HfZrO4 in Pc, Cr_Hf, polar orthorhombic phase, Hf and Zr in alternate (001) planes, charge -1, spin 3/2, about C1 symmetry, nucleus: O with 1 Cr at 2.05 Å, 1 Zr at 2.12 Å and 1 Hf at 2.13 Å, 2.05 Å from the atom with the most spin by PBEsol on HSE06 geometries => ¹⁷O A_iso 3.13 MHz, anisotropic ¹⁷O hyperfine coupling constant b (A∥ = a + 2b) 1.48 MHz, Voronoi spin population of the atom 0.023 electrons
alpha-GaN, (B_Ga + Al_Ga) complex, charge +1, Cs symmetry, local vibrational mode: the 5th highest of 10 found about its light atoms, in a phonon gap by r2SCAN (remark: further local modes may be missing) => polar angle θ of the displacement relative to c (defect Al) 42 °
amorphous 3:2:1 indium-gallium-zinc oxide, O atom (bonded to 1 In and 2 Ga; 3.47 Å from the defect) at an O vacancy holding two H (charge +2; as one H on metal and a hydroxyl; the missing O was bonded to 1 In, 1 Ga and 1 Zn; nearest metals Zn at 1.9 Å, Ga at 1.9 Å, In at 2.3 Å, Ga at 3.3 Å and In at 3.7 Å) by r2SCAN (remark: such values missed their lab check; a learned potential made the glass) => nuclear quadrupole coupling constant C_Q of ¹⁷O 5.54 MHz, asymmetry ηQ of the quadrupole coupling tensor 0.80
an O vacancy with added H near the interface of amorphous Al2O3 on amorphous In3GaZn2O8, 5.2 Å into the amorphous Al2O3 from interface 1 by r2SCAN (remark: one site in one model; the defect moves or rebonds away from this site; a lower state of another sort isn't counted; a lower structure may be missing; the passivant doesn't stay bonded at the defect; binding against interstitial H probably comes from the glass's unlike sites, not an attraction; includes a wider rearrangement of the stack; not checked against measurements) => energy to release H to an interstitial site 5.8 Å into amorphous Al2O3, Fermi level at mid-gap of amorphous In3GaZn2O8 0.56 eV
Ga3AlP4 in P-43m, interstitial Ag, an ordered alloy by r2SCAN => closest silver–phosphorus distance, charge state -1 2.32 Å
amorphous 1:2:1 indium-gallium-zinc oxide, O atom (bonded to 1 In and 2 Ga; to 2 In and 2 Ga without the defect; 3.07 Å from the defect) at an O vacancy with one H 2.3 Å away (charge -1; as H on metal; the missing O was bonded to 1 In, 2 Ga and 1 Zn; the metals nearest to the vacant site are Ga at 1.6 Å, In at 1.7 Å, Ga at 2.5 Å, Zn at 2.6 Å and In at 3.7 Å) by HSE06 on r2SCAN geometries (remark: such values missed their lab check; a learned potential made the glass; metals trap two of the electrons, and in HSE06 such forms are almost never as stable as charge +1) => nuclear quadrupole coupling constant C_Q of ¹⁷O 4.35 MHz
cubic diamond (C), (Mg_C + Be_C) complex, charge +1, spin 1/2, about Cs symmetry, nucleus: Mg with 1 Be at 1.91 Å and 8 C at 2.02 to 2.58 Å, part of the defect, 2.02 Å from the atom with the most spin by DD-PBE0 on HSE06 geometries => ²⁵Mg nuclear quadrupole coupling constant -17.1 MHz, Voronoi spin population of the atom 0.053 electrons
α-cristobalite SiO2(101) with 4.9 × 10¹⁴ Cl atoms/cm², recoil ejection of Si from the surface, Si sitting 3.37 Å below the top atom, 4-fold coordinated to substrate O, kicked straight out along the normal, lateral cell area 1.63 nm², 0 K by r2SCAN (remark: on a coarse k-mesh that may miss the band edges) => calculated Eg (slab, before recoil) 6.90 eV
a-In-Ga-O (cation ratio In:Ga = 1:1), Ga atom (bonded to 5 O; 2.90 Å from the defect) at interstitial H (charge -1; as H on metal; nearest metals Ga at 1.5 Å, Ga at 1.7 Å, Ga at 2.9 Å, In at 3.0 Å and In at 3.3 Å) by r2SCAN (remark: not checked against measurements; a learned potential made the glass; usually not the lowest form at this charge; without the cell's charged background, about 0.2 eV higher per unit of positive charge; with the core hole its sign may differ) => initial-state gallium 1s core-electron binding energy minus its mean value in the film without defects -0.07 eV, initial-state gallium 1s core-electron binding energy minus that of the same atom without the defect -0.16 eV
Bi/Sc co-doped CaTiO3 perovskite (2 Bi replacing Ca and 2 Sc replacing Ti per 8 f.u.), space group P1, single quasi-random configuration, relaxed stress-free cell by DD-PBE0 on r2SCAN+rVV10 geometries (remark: not checked against measurements) => calculated E_gap 3.45 eV
amorphous HfO2 with a surface fluorine density of 6.7 nm⁻², surface Hf atom (bonded to 5 O and F, and to Cl of the adsorbate; 3.4 Å below the adsorbate-free surface's top heavy atom) beside intact adsorbed SiMe3Cl, adsorbate coverage of 0.84 per nm² by r2SCAN ΔSCF on r2SCAN+rVV10 geometries (remark: its lab check passed, but had no case like this; one small patch, and a learned potential made the glass; the surface is metastable, as it has a lower form; its calibration, in a metal, may not carry over; less sure for a transition metal in a compound) => Hf 4f7/2 core-level binding energy (CLBE, from the surface's pre-adsorption vacuum level, aligned to one measured peak) 22.58 eV
RuSi in Pm-3m, Ta_Si by PBEsol on r2SCAN geometries (remark: not checked against measurements; may not be converged with the cell's size) => Ta impurity formation energy, referenced to bulk Ta and bulk Si 1.12 eV
H interstitial defect in the vicinity of the orthorhombic HfO2(100)/a-Al2O3 interface, site in a-Al2O3 at 3.6 Å from interface no. 1, bound to 1 O in the +1 state and to 2 Al in the -1 state by TASK (remark: one site in one model; a metastable level in HSE06; the same calculation in HSE06 missed its lab check) => ε(0/-1) − E_VBM (orthorhombic HfO2) 1.56 eV
wurtzite AlN(0001) capacitor with short-circuited Pt(111) electrodes, 8 cation planes thick, fcc Pt strained to fit the film, abrupt single-domain model, with 2/3 N added for each outermost cation at its top interface, polarized away from the top interface by PBEsol on r2SCAN+rVV10 geometries (remark: the same calculation in HSE06 missed its lab check; an electrode reconstructed) => electron injection barrier at the electrode from which the polarization points away 3.28 eV, electron barrier Φe at the interface with positive bound polarization charge 2.98 eV, hole injection barrier at the electrode from which the polarization points away 0.93 eV, φBp at the interface where P points from the film into the electrode 1.23 eV
a-Ga-Zn-O (cation ratio Ga:Zn = 2:1), O atom (bonded to 2 Ga and 1 Zn; 3.12 Å from the defect) at an O vacancy (charge 0; the missing O was bonded to 2 Ga and 1 Zn; nearest metals Ga at 1.4 Å, Ga at 1.7 Å, Zn at 2.1 Å, Ga at 3.5 Å and Ga at 3.8 Å) by LAK on r2SCAN geometries (remark: such values missed their lab check; a learned potential made the glass) => nuclear quadrupole coupling constant C_Q of ¹⁷O 5.17 MHz
homogeneous gas-phase protolytic reaction between TiH3Br and H2 producing TiH4 and HBr by collision-limit rate theory on CCSD(T)//ωB97X-D3(BJ) (remark: the same calculation in ωB97M-V missed its lab check on rates; no saddle was found, and the real rate may be far lower) => upper bound on log10 k_HPL at 100 °C (k in cm³/molecule/s) -38.3, upper bound on log10 k_HPL at 200 °C (k in cm³/molecule/s) -32.1, upper bound on log10 k_HPL at 300 °C (k in cm³/molecule/s) -28.1, upper bound on log10 k_HPL at 400 °C (k in cm³/molecule/s) -25.2